r²SCAN gives GaIn3AlN5 (R3m) (on the lattice of ScIn3AlN5) a c33 of 289.1 GPa, a c44 of 57.65 GPa, a ν_VRH of 0.274, a polycrystalline longitudinal sound velocity of 6.092 km/s, a transverse elastic wave velocity in the polycrystal of 3.399 km/s and a ΘD (elastic) of 463.9 K.